{"formula": "rhombohedral SnZrBr6 (11-20) surface", "sg": "R-3, rhombohedral", "case": "13.6 Å film", "xc": "r²SCAN", "remark": "doubtful: the cells may differ in a second way, such as a distortion that only some of them made, so their differences needn't come from the stated change", "theoretical smallest direct gap [eV]": 2.730}